DFT results

formula; space group; case; functional; integrated spin magnetization in the atom's Voronoi volume [electrons]
monoclinic HfO2; P21/c; Re on Hf's site, charge +2, spin 1/2, about C1 symmetry, nucleus: Re with 7 O at 1.86 to 2.20 Å, part of the defect and with the most spin; r2SCAN on HSE06 geometries; 0.736